First-principles data

crystal	space group	method	max. piezoelectric shear coefficient d_shear [pC/N]
NaAlF4	Cmcm	a symmetry test for piezoelectricity	0.0